Simulation summary

With HSE06 ΔSCF on r2SCAN+rVV10 geometries, we obtain for an N atom (in C4H13HfN2O; bonded to 2 C and Hf; one of 2 alike) of the adsorbed product of the step O-Hf(C5H5)(NMe2)2* + H2O → O-Hf(NMe2)2(OH)* + CpH (earlier: HfCp(NMe2)3 binds at O-H and loses NMe2 as HNMe2) on α-cristobalite SiO2(101) surface with 4.9 single silanol groups per nm² (coverage 0.61 per nm²) (remark: not checked against measurements; the product may have lower forms) a N 1s CLS referenced to N bonded to 2 C and Hf in free CpHf(NMe2)3, average of 3 like atoms of 0.74 eV.